According to DFT-r2SCAN, a neutral Sc-on-Cu antisite in ScCu4P2 (P42/mnm) (28-atom cell) has an electronic density of states near the Fermi level (within about 0.4 eV) of 0.263 states/eV per atom.